According to DD-PBE0 on HSE06 geometries, the Nb_Hf–Al_Hf pair in m-hafnia (charge -1, spin 1/2, about C1 symmetry, nucleus: Hf with 7 O at 2.04 to 2.26 Å, 3.47 Å from the atom with the most spin) has an atomic spin population (Voronoi partitioning) of 0.004 electrons.
According to r²SCAN on HSE06 geometries, F on O's site next to Ge on Al's site in alpha-Al2O3 (R-3c) (charge +1, spin 1/2, about C1 symmetry, nucleus: O with 1 Ge at 1.88 Å and 3 Al at 1.89 to 2.05 Å, 1.88 Å from the atom with the most spin) (remark: this charge is never the stable one) has an atomic spin population (Voronoi partitioning) of 0.014 electrons.
According to HSE06, Si on Zr's site next to Ta on Zr's site in monoclinic ZrO2 (P21/c) (charge 0, spin 1/2, about C1 symmetry, nucleus: Ta with 7 O at 1.95 to 2.27 Å, part of the defect, 3.74 Å from the atom with the most spin) (remark: this charge is never the stable one) has an atomic spin population (Voronoi partitioning) of 0.010 electrons, a spin-up minus spin-down s occupation in the atom's PAW sphere of 0.001 electrons and a Nd↑ − Nd↓ in the atom's PAW sphere of 0.010 electrons.
According to HSE06, the Y_Zr–Ti_Hf pair in ordered Hf0.5Zr0.5O2 (Pc, No. 7) (polar orthorhombic phase, Hf and Zr in alternate (001) planes, charge 0, spin 1/2, about C1 symmetry, nucleus: Ti with 7 O at 1.93 to 2.29 Å, part of the defect, 2.03 Å from the atom with the most spin) (remark: a lower, rearranged state exists) has an atomic spin population (Voronoi partitioning) of -0.047 electrons, a spin-up minus spin-down s occupation in the atom's PAW sphere of -0.002 electrons, a local p-channel spin population (PAW-sphere projection) of -0.003 electrons and a Nd↑ − Nd↓ in the atom's PAW sphere of -0.046 electrons.
At the HSE06 level, the Ag_Si defect in beta-silicon nitride (charge -2, spin 1/2, about Cs symmetry, nucleus: Si with 4 N at 1.65 to 1.76 Å, 3.14 Å from the atom with the most spin, mean of 2 alike) shows an atomic spin population (Voronoi partitioning) of 0.005 electrons, a local p-channel spin population (PAW-sphere projection) of 0.001 electrons and a Nd↑ − Nd↓ in the atom's PAW sphere of 0.003 electrons.
According to r²SCAN on HSE06 geometries, the Vac_N–Mn_Ga pair in gallium nitride (charge +3, spin 2, about Cs symmetry, nucleus: Ga with 4 N at 1.92 to 1.99 Å, 3.13 Å from the atom with the most spin, mean of 2 alike) has an atomic spin population (Voronoi partitioning) of 0.003 electrons.
According to PBEsol on HSE06 geometries, the Zr_Al–O_N pair in aluminum nitride (charge +1, spin 1/2, about Cs symmetry, nucleus: Zr with 4 N at 2.04 to 2.69 Å and 1 O at 2.20 Å, part of the defect and with the most spin) has an atomic spin population (Voronoi partitioning) of 0.576 electrons.
At the r²SCAN on HSE06 geometries level, the Tc_Si defect in 4H-silicon carbide (4H polytype, charge +1, spin 1, on the quasi-cubic site of Si, about C3v symmetry, nucleus: C with 4 Si at 1.88 to 1.89 Å, 4.81 Å from the atom with the most spin, mean of 3 alike) shows an atomic spin population (Voronoi partitioning) of 0.005 electrons.
At the HSE06 level, the Zn_La defect in A-lanthana (charge -2, spin 1/2, about Cs symmetry, nucleus: La with 7 O at 2.38 to 2.82 Å, 3.73 Å from the atom with the most spin, mean of 3 alike) (remark: this charge is never the stable one) shows an atomic spin population (Voronoi partitioning) of 0.036 electrons, a spin-up minus spin-down s occupation in the atom's PAW sphere of 0.001 electrons, a local p-channel spin population (PAW-sphere projection) of 0.002 electrons, a Nd↑ − Nd↓ in the atom's PAW sphere of 0.010 electrons and a f-electron spin density integrated over the atomic PAW sphere of 0.003 electrons.
At the r²SCAN on HSE06 geometries level, the N_O–In_Sn pair in rutile tin dioxide (charge +3, spin 1/2, about C1 symmetry, nucleus: Sn with 6 O at 2.01 to 2.16 Å, 3.18 Å from the atom with the most spin) shows an atomic spin population (Voronoi partitioning) of 0.000 electrons.
According to PBEsol on HSE06 geometries, the Ga_As–Ga_As pair in gallium arsenide (charge -1, spin 1/2, about C1 symmetry, nucleus: Ga with 4 Ga at 2.39 to 2.55 Å, part of the defect and with the most spin) (remark: sensitive to the k-mesh) has an atomic spin population (Voronoi partitioning) of 0.152 electrons.
At the HSE06 level, the Pd_Ti defect in rutile titanium dioxide (charge -1, spin 1/2, about D2h symmetry, nucleus: Pd with 6 O at 2.02 to 2.11 Å, part of the defect and with the most spin) shows an atomic spin population (Voronoi partitioning) of 0.635 electrons, a spin-up minus spin-down s occupation in the atom's PAW sphere of 0.001 electrons, a local p-channel spin population (PAW-sphere projection) of -0.002 electrons and a Nd↑ − Nd↓ in the atom's PAW sphere of 0.636 electrons.
At the PBEsol on HSE06 geometries level, the Vac_Zn–Ag_Zn pair in zinc oxide (charge 0, spin 1/2, about Cs symmetry, nucleus: Zn with 4 O at 1.96 to 1.98 Å, 4.39 Å from the atom with the most spin, mean of 2 alike) (remark: not a gapped ground state in this method) shows an atomic spin population (Voronoi partitioning) of 0.003 electrons.
According to DD-PBE0 on HSE06 geometries, the S_Si–Bi_Si pair in silicon (charge 0, spin 1/2, about Cs symmetry, nucleus: Si with 1 S at 2.30 Å and 3 Si at 2.33 to 2.36 Å, 4.0 Å from the atom with the most spin) (remark: probably depends on the cell's size) has an atomic spin population (Voronoi partitioning) of 0.076 electrons.
At the HSE06 level, Zr on In's site next to interstitial F in bixbyite In2O3 (Ia-3) (charge +1, spin 1/2, on the In site with 6 O at a mean 2.19 Å, about C1 symmetry, nucleus: F with 1 Zr at 2.09 Å, 1 In at 2.17 Å and 1 O at 2.23 Å, part of the defect, 2.23 Å from the atom with the most spin) (remark: a lower, rearranged state exists) shows an atomic spin population (Voronoi partitioning) of 0.068 electrons, a spin-up minus spin-down s occupation in the atom's PAW sphere of 0.002 electrons and a local p-channel spin population (PAW-sphere projection) of 0.066 electrons.
According to r²SCAN on HSE06 geometries, the N_O–La_Zr pair in zircon (ZrSiO4) (charge 0, spin 1, about Cs symmetry, nucleus: O with 1 Si at 1.60 Å and 2 Zr at 2.14 to 2.27 Å, 2.69 Å from the atom with the most spin, mean of 2 alike) (remark: the ground state is unsure) has an atomic spin population (Voronoi partitioning) of 0.040 electrons.
At the PBEsol on HSE06 geometries level, the Zn_i defect in zinc-blende Si0.5Ge0.5 (an ordered alloy, charge +1, spin 1/2, about Td symmetry, nucleus: Si with 4 Ge at 2.40 Å, 9.91 Å from the atom with the most spin, mean of 12 alike) (remark: another electronic state than HSE06's; not a gapped ground state in this method) shows an atomic spin population (Voronoi partitioning) of 0.005 electrons.
According to DD-PBE0 on HSE06 geometries, the Vac_P–Sn_In pair in indium phosphide (charge +1, spin 1/2, about Cs symmetry, nucleus: In with 4 P at 2.55 to 2.57 Å, 7.22 Å from the atom with the most spin) (remark: this charge is never the stable one) has an atomic spin population (Voronoi partitioning) of 0.007 electrons.
At the DD-PBE0 on HSE06 geometries level, the Ti_Hf–F_O pair in zircon-type hafnium silicate (charge 0, spin 1/2, about Cs symmetry, nucleus: Si with 4 O at 1.63 to 1.64 Å, 3.58 Å from the atom with the most spin) shows an atomic spin population (Voronoi partitioning) of 0.001 electrons.
According to PBEsol on HSE06 geometries, the Si_Ge–N_Ge pair in germanium (at the measured lattice, charge 0, spin 1/2, about Cs symmetry, nucleus: Ge with 4 Ge at 2.45 Å, 6.17 Å from the atom with the most spin, mean of 2 alike) has an atomic spin population (Voronoi partitioning) of 0.017 electrons.
According to PBEsol on HSE06 geometries, the Ti_Ga–Li_Ga pair in β-gallium(III) oxide (charge +1, spin 1, on the Ga site with 4 O at a mean 1.84 Å and the Ga site with 6 O at a mean 2.00 Å, about C1 symmetry, nucleus: Ga with 4 O at 1.82 to 1.89 Å, 1.89 Å from the atom with the most spin) has an atomic spin population (Voronoi partitioning) of -0.004 electrons.
At the r²SCAN on HSE06 geometries level, Zn on Ga's site next to Zn on Ga's site in zinc-blende GaP (F-43m) (charge -1, spin 1/2, about C2v symmetry, nucleus: Ga with 4 P at 2.36 to 2.38 Å, 5.91 Å from the atom with the most spin, mean of 2 alike) (remark: probably depends on the cell's size) shows an atomic spin population (Voronoi partitioning) of 0.009 electrons.
According to PBEsol on HSE06 geometries, the F_i–W_In pair in IGZO (P2/m, No. 10) (Ga and Zn ordered in rows, charge +1, spin 1/2, on the In site with 6 O at a mean 2.19 Å, about Cs symmetry, nucleus: In with 6 O at 2.12 to 2.32 Å, 3.32 Å from the atom with the most spin, mean of 2 alike) (remark: sensitive to the k-mesh) has an atomic spin population (Voronoi partitioning) of 0.000 electrons.
According to DD-PBE0 on HSE06 geometries, Al on Y's site next to Ca on Y's site in cubic Y2O3 (Ia-3) (charge 0, spin 1/2, on the Y site with 6 O at a mean 2.28 Å and the Y site with 6 O at a mean 2.28 Å, about C1 symmetry, nucleus: Y with 6 O at 2.24 to 2.35 Å, 5.0 Å from the atom with the most spin) (remark: a lower, rearranged state exists) has an atomic spin population (Voronoi partitioning) of 0.001 electrons.